Computed values

When IrNiSi(001) in P4/nmm, no. 129 (11.9 Å thick) is calculated with r2SCAN, the E_vac − EF is 5.21 eV.